a free-standing (110) film of 6 cation layers cut from rutile (P42/mnm) SnO2, 2×1 cell, bare, doped with 2 N for O and 1 O vacancy per 43 Å² cell, dopants in the second cation layer by one-shot HSE06 on r2SCAN+rVV10 orbitals and geometries (remark: not checked against measurements) → ΔE_sol (reactant NH3, product H2O) 2.665 eV per N
vacuum-separated Hf0.5Zr0.5O2 (101) slab containing 6 cation planes and constructed from the tetragonal structure (space group P42/nmc), indexed on a 3.6 × 3.6 × 5.2 Å cell, Hf and Zr in alternate planes, with 2 H2O taken up on each face, doped with 2 N for O and 1 O vacancy per 45 Å² cell, dopants in the second cation layer at the face with the higher vacuum level before doping by PBEsol on r2SCAN+rVV10 geometries (remark: not checked against measurements; includes a lasting rearrangement of the host) → ΔE_sol (reactant NH3, product H2O) 2.361 eV per N
a free-standing (001) film of 6 cation layers cut from antipolar orthorhombic (Pbca) ZrO2, indexed on a 10.1 × 5.3 × 5.1 Å cell, bare, doped with 2 N for O and 1 O vacancy per 53 Å² cell, dopants in the middle layers by LDA on r2SCAN+rVV10 geometries (remark: not checked against measurements; the doped film is only metastable; includes a rearrangement of a face) → ΔE_sol (reactant NH3, product H2O) 3.090 eV per N, magnitude of the change in the vacuum-level step ΔE_vac due to doping 0.70 eV